First-principles data

Task: estimate the r²SCAN result for tetragonal SrGeN₂ [I4̄2d].
Answer: calculated lowest direct bandgap 3.23 eV